Calculated properties

orthorhombic Ba3Bi2O (barium bismuth oxide) in No. 63 by r2SCAN+rVV10 => width of hyperbolic range 1.58 eV, mean interband ε2 from 800 to 2500 nm 3.7
Fe5Co3 in Pmmm by r2SCAN meta-GGA => width of hyperbolic range 0.00 eV, mean interband ε2 from 800 to 2500 nm 26
monoclinic Sc6AsSe2S3 in No. 12 by r2SCAN meta-GGA => width of hyperbolic range 0.00 eV, mean interband ε2 from 800 to 2500 nm 20
tetragonal intermetallic La2PdAg3Sn4 in No. 115 by r2SCAN meta-GGA => width of hyperbolic range 0.00 eV, mean interband ε2 from 800 to 2500 nm 29
trigonal intermetallic TiMnPt2Ga2 in No. 164 by r2SCAN meta-GGA => width of hyperbolic range 0.00 eV, mean interband ε2 from 800 to 2500 nm 33
ZnGa3Al3 in P63/m by r2SCAN meta-GGA => width of hyperbolic range 0.00 eV, mean interband ε2 from 800 to 2500 nm 99
Rh6In3Sn2B2 in P-62m by r2SCAN meta-GGA => width of hyperbolic range 0.00 eV, mean interband ε2 from 800 to 2500 nm 38
Ti2Ni2Al in P42/mnm by r2SCAN meta-GGA => width of hyperbolic range 0.00 eV, mean interband ε2 from 800 to 2500 nm 44
tetragonal MgNi9Ge2 (magnesium nickel germanide) in No. 123 by r2SCAN meta-GGA => width of hyperbolic range 0.00 eV, mean interband ε2 from 800 to 2500 nm 60
hexagonal intermetallic Sc3Mg3Pt2Au in No. 189 by r2SCAN meta-GGA => width of hyperbolic range 0.00 eV, mean interband ε2 from 800 to 2500 nm 42
hexagonal CuMg2Se3 (copper magnesium selenide) in No. 193 by r2SCAN meta-GGA => width of hyperbolic range 1.36 eV, mean interband ε2 from 800 to 2500 nm 3.4
orthorhombic intermetallic Sc2Cu3 in No. 64 by r2SCAN meta-GGA => width of hyperbolic range 0.00 eV, mean interband ε2 from 800 to 2500 nm 49
orthorhombic intermetallic CaAg2Ga5 in No. 71 by r2SCAN meta-GGA => width of hyperbolic range 0.00 eV, mean interband ε2 from 800 to 2500 nm 50
tetragonal intermetallic Mg3Pd2Sn in No. 123 by r2SCAN meta-GGA => width of hyperbolic range 0.00 eV, mean interband ε2 from 800 to 2500 nm 39
tetragonal Sr3Sn4Sb (strontium tin antimonide) in No. 140 by r2SCAN meta-GGA => width of hyperbolic range 0.00 eV, mean interband ε2 from 800 to 2500 nm 21
hexagonal AlZr3N2 (aluminum zirconium nitride) in No. 194 by r2SCAN meta-GGA => width of hyperbolic range 0.00 eV, mean interband ε2 from 800 to 2500 nm 32
MgHf2Zn2 in P4/mbm by r2SCAN meta-GGA => width of hyperbolic range 0.00 eV, mean interband ε2 from 800 to 2500 nm 34
Ca3Cu7Ag2 in R-3m by r2SCAN meta-GGA => width of hyperbolic range 0.00 eV, mean interband ε2 from 800 to 2500 nm 46
orthorhombic Sr3Ni6As4P2 in No. 71 by r2SCAN meta-GGA => width of hyperbolic range 0.00 eV, mean interband ε2 from 800 to 2500 nm 29
rhombohedral BaSrPtGe (barium strontium platinum germanide) in No. 160 by r2SCAN+rVV10 => width of hyperbolic range 0.00 eV, mean interband ε2 from 800 to 2500 nm 28
hexagonal V4AuC2S in No. 187 by r2SCAN meta-GGA => width of hyperbolic range 0.00 eV, mean interband ε2 from 800 to 2500 nm 51
orthorhombic intermetallic Mg3InSn2 in No. 65 by r2SCAN meta-GGA => width of hyperbolic range 0.29 eV, mean interband ε2 from 800 to 2500 nm 26
hexagonal TmNiP (thulium nickel phosphide) in No. 194 by r2SCAN meta-GGA => width of hyperbolic range 0.00 eV, mean interband ε2 from 800 to 2500 nm 16
Sr2Ag7Al12 in P-6 by r2SCAN meta-GGA => width of hyperbolic range 0.00 eV, mean interband ε2 from 800 to 2500 nm 56